With DFT (r2SCAN), we obtain for an O atom (bonded to 3 In; 3.21 Å from the defect) at an O vacancy holding one H (charge -1; as H on metal; the missing O was bonded to 1 In and 3 Ga; nearest metals Ga at 2.0 Å, Ga at 2.2 Å, Ga at 2.5 Å, In at 2.5 Å and In at 2.9 Å) in a-InGaZnO$_4$ (remark: such values missed their lab check; a learned potential made the glass; metals trap two of the electrons, and in HSE06 such forms are almost never as stable as charge +1) a ¹⁷O quadrupole coupling constant (C_Q) of 5.91 MHz and an electric field gradient asymmetry parameter of 0.38.